Task: estimate the DFT-HSE06 result for Au3Ag4Pd2In3 in No. 156.
Answer: ΔHf -0.11 eV/atom

Q: What does DFT-HSE06 give for Ta2GaC MAX phase in No. 194 (remark: doubtful: it includes the strain energy of another functional's geometry)?
A: The ΔHf is -0.64 eV/atom.

Experimentally, MnAs (P63/mmc) has a formation enthalpy of -57 kJ/mol (hexagonal, 298 K).
Task: estimate the DFT-PBEsol result for MnAs in No. 194.
Answer: ΔHf -0.24 eV/atom

Task: estimate the DFT-r2SCAN result for RbEuSe2 in No. 166.
Answer: ΔHf -1.78 eV/atom

Q: What does SevenNet-0 (machine-learned potential) give for Pb4GeSTe4 in I4mm?
A: The ΔHf is -0.36 eV/atom.

Task: estimate the DFT-r2SCAN result for Sr4Rh2Au2CN in No. 139.
Answer: ΔHf -0.62 eV/atom

Task: estimate the DFT-r2SCAN result for Cs2Li2NiPdSe4 in Pmm2.
Answer: ΔHf -0.84 eV/atom

Q: What does DFT-PBEsol give for BaVBr6 in R-3?
A: The ΔHf is -1.43 eV/atom.

Task: estimate the MACE-MPA-0 (machine-learned potential) result for MgMnCu2N in No. 123 (remark: not the ground state).
Answer: ΔHf 0.05 eV/atom

Task: estimate the PET-OMat-S (machine-learned potential) result for Mn2Pd8Ga in No. 12 (remark: not the ground state).
Answer: ΔHf -0.32 eV/atom

Task: estimate the DFT-PBEsol result for CsRbCu4As2 in No. 25.
Answer: ΔHf -0.14 eV/atom

Q: What does DFT-PBEsol give for FeNiPt6 in No. 139?
A: The ΔHf is -0.12 eV/atom.

Q: What does PET-OMAD-S (machine-learned potential) give for CaCu6Ga2 in No. 123?
A: The ΔHf is -0.15 eV/atom.

Q: What does DFT-r2SCAN give for ScNaSnS4 in No. 74?
A: The ΔHf is -1.31 eV/atom.

Q: What does LAK give for Ga5Al2As3Sb4 in No. 160 (remark: doubtful: it includes the strain energy of another functional's geometry)?
A: The ΔHf is -0.33 eV/atom.

Q: What does WC give for ScPd2Cd in Fm-3m (remark: doubtful: it includes the strain energy of another functional's geometry)?
A: The ΔHf is -0.74 eV/atom.